r2SCAN+rVV10 predicts that the reaction HfCp(NMe2)3 → C11H22HfN3* + H* (by C-H scission; HfCp(NMe2)3 = (cyclopentadienyl)tris(dimethylamido)hafnium) at a full inhibitor layer of N,N-dimethylaniline (bound by PhNMe2 → C8H10N* + ½ H2; 2.0 per nm²) on clean (110) surface of tungsten (slab cell with a surface area of 1.48 nm²) has a q_B(reacting W, TS) from Bader charge analysis of 0.14 e, a q_B(reacting C, TS) from Bader charge analysis of 0.44 e and a q_B(reacting H, TS) from Bader charge analysis of -0.29 e.